* amorphous 1:3:2 indium-gallium-zinc oxide, In atom (neighbours O at 2.11, 2.14, 2.14, 2.16 and 2.35 Å; nearest metal Ga at 2.97 Å; 2.27 Å from the defect) at an O vacancy (charge +2; the missing O was bonded to 1 In, 1 Ga and 1 Zn; nearest metals Zn at 1.7 Å, Ga at 2.0 Å, In at 2.3 Å, Ga at 2.6 Å and Ga at 2.8 Å): HSE06 ΔSCF on r2SCAN geometries (remark: not checked against measurements; a learned potential made the glass; without the cell's charged background, about 0.2 eV higher per unit of positive charge) In 3d BE shift vs. mean In BE of the defect-free film 0.88 eV
* a-InGaZnO (In:Ga:Zn = 2:3:1) with one O atom replaced by N, O site, originally CN = 3 with r(O–Ga) = 1.83, 1.87 Å and r(O–In) = 2.16 Å: DD-PBE0 (remark: a learned potential made the glass; not checked against measurements, and a related check on crystals missed; one site in one model) (+1/-1) CTL below the CBM 1.58 eV, (+1/-1) CTL above the VBM 1.97 eV
* elemental tantalum (Im-3m), sheared along [100] on (001), cell otherwise free to relax: RPBE shear stress (true) at 21% applied shear strain 12.7 GPa, shear stress (true) at 21.9% applied shear strain 13.0 GPa, shear stress (true) at 22.3% applied shear strain 13.0 GPa
* trinickel silicide (Pm-3m), off-center O on the Ni site: PBEsol + defect scattering theory (remark: not checked against measurements) specific residual resistivity (dilute limit) 62.2 μΩ cm per at.%
* clean Ir(111), C atom (bonded to O and 2 C, and to Ir of the surface; C-O 1.40 Å, C-C 1.49 to 1.51 Å, C-surface Ir 2.18 Å) of intact adsorbed acetylacetone (enol), areal coverage of 0.98 per square nanometer: r2SCAN ΔSCF on r2SCAN+rVV10 geometries (remark: not checked against measurements) core-level C 1s binding-energy shift (relative to C bonded to O and 2 C in gaseous Hacac, 1.25, 1.43 and 1.50 Å from its heavy neighbours, after adding the adsorbate-free surface's work function) -2.19 eV, initial-state part of the C 1s shift (relative to C bonded to O and 2 C in gaseous Hacac, 1.25, 1.43 and 1.50 Å from its heavy neighbours, after adding the adsorbate-free surface's work function) 1.06 eV, final-state (screening) part of the C 1s shift (relative to C bonded to O and 2 C in gaseous Hacac, 1.25, 1.43 and 1.50 Å from its heavy neighbours, after adding the adsorbate-free surface's work function) -3.25 eV
* NiSi(111) slab with one Pt atom substituted at the Ni site 0.3 Å below its Ni/Si-terminated surface, shortest axis b, longest axis c: rev-vdW-DF2 height of the platinum atom over the uppermost atoms of the pristine surface -0.18 Å, displacement Δr of Pt from its nominal lattice site 0.11 Å, nearest-neighbor Pt–Si distance 2.36 Å, nearest-neighbor Pt–Ni distance 2.69 Å, Bader effective charge of Pt -1.35 e, largest atomic displacement in the host lattice 0.17 Å
* gaseous InO2⁻, singlet, anion of: indium dioxide: ωB97X-D3(BJ) harmonic frequency ω_1 (of 4 modes, lowest first) 181 cm^-1, harmonic frequency ω_2 (of 4 modes, lowest first) 183 cm^-1, harmonic frequency ω_3 (of 4 modes, lowest first) 714 cm^-1, harmonic frequency ω_4 (of 4 modes, lowest first) 806 cm^-1
* second transition state in the aqueous cleavage of the P-O bond of PO(OH)2-OSi(OH)3 (a cluster model of phosphosilicate glass) by HF, 3 further explicit waters, etchant at 1 mol/L, associative path; at this point: P-O breaks and 2 H transfers: B3LYP-D4/C-PCM interatomic distance r(P-O) for the bond to the departing group 2.127 Å, modulus of the imaginary frequency ωi 161 cm^-1
* Ag (Fm-3m), in shear on (111) along [11-2], other stresses relaxed: r2SCAN ε⊥ (normal to the slip plane) at shear strain γ = 17.5% 0.7 %, ε⊥ (normal to the slip plane) at shear strain γ = 21% 0.8 %
* monoclinic HfO2 (P21/c), C on O's site next to C on O's site, charge 0, on the O site with 4 Hf at 2.14 to 2.25 Å and the O site with 3 Hf at 2.04 to 2.14 Å, atom: C with 1 C at 1.39 Å and 4 Hf at 2.14 to 2.49 Å, part of the defect: HSE06 ΔSCF on r2SCAN geometries (remark: such values missed their lab check) C 1s core-level binding energy shift relative to interstitial C in charge state +4 -9.46 eV
* Ru(0001), with a quarter layer of O in hcp hollows (2×2), reaction aniline → NHPh* + H* (by N-H scission, on the surface's metal atoms), 1.01 nm² cell: RPBE//r2SCAN+rVV10 (remark: r2SCAN+rVV10 missed its lab check on barriers) barrier height measured from the adsorbed state 1.47 eV, ETS − E(separated reactants) 1.17 eV
* thermal ALD of Al3Ta on Al-terminated Al3Ta(110) using TaF5, AlI3 and H2 in sequence, doses: 10 Pa for 2 s then 100 Pa for 10 s then 100 Pa for 10 s, with 5 s purges: a mean-field microkinetic model on optB88-vdW//rev-vdW-DF2 (worse than guessing on published processes) (remark: this model missed its lab check; self-limited growth, off the film's composition) net growth per cycle (GPC) of Al at 300 °C 0.010 atoms/nm², net growth per cycle (GPC) of Ta at 300 °C 2.4 atoms/nm², net growth per cycle (GPC) of Al at 400 °C 0.00 atoms/nm², net growth per cycle (GPC) of Ta at 400 °C 2.0 atoms/nm²
* heavily doped Si (Fd-3m) with Te substituting for 1.85% of the host atoms (9.2×10²⁰ cm⁻³), periodically doped with neutral impurities, r2SCAN cell parameters from before doping, excluding SOC: TASK on r2SCAN geometries (remark: not checked against measurements) Fermi level position with respect to the conduction band edge (EF − Ec) 0.368 eV
* low-density amorphous structure of InGaZnO4 at 5.53 grams per cubic centimetre, O atom (neighbours In at 2.05 Å (which has 4 O), In at 2.21 Å (5 O), In at 2.22 Å (5 O); 3.24 Å from the defect) at an O vacancy (charge +1; the missing O was bonded to 1 In, 1 Ga and 1 Zn; nearest metals Ga at 1.9 Å, In at 2.1 Å, Zn at 2.7 Å, Zn at 2.8 Å and Zn at 3.4 Å): r2SCAN (remark: a learned potential made the glass; it may ionize in a larger cell; this form is never the stable one in HSE06) s-projected atomic spin population (PAW sphere) 0.004 electrons, p spin population ρp inside the atom's PAW sphere 0.054 electrons
* the gas-phase dissociation Mo(NH2)2⁺ → Mo(NH2)⁺ + NH2: ωB97M-V//ωB97X-D3(BJ) (remark: not checked against measurements) E_diss at 0 K 3.51 eV
* a free-standing (101) film of 8 cation layers cut from tetragonal (P42/nmc) Hf0.5Zr0.5O2, indexed on a 3.6 × 3.6 × 5.2 Å cell, Hf and Zr in alternate planes, bare: PBEsol on r2SCAN+rVV10 geometries (remark: not checked against measurements) surface energy per unit area (mean of both faces) 1.22 J m-2, energy with respect to the bulk monoclinic (P21/c) phase 320.6 meV per cation, parent bulk phase energy with the monoclinic (P21/c) bulk set to zero 106.6 meV per cation, size of the vacuum-level shift from one face to the other 0.02 eV